- Rb2Ni3NpS6 [Fmmm, no. 69]: DFT (r2SCAN) Np spin moment magnitude (with SOC) 2.76 μB, total spin magnetic moment with spin-orbit coupling 2.87 μB per formula unit
- LiOsCl6 [C2/m, no. 12]: r2SCAN+rVV10 Os spin moment magnitude (with SOC) 1.51 μB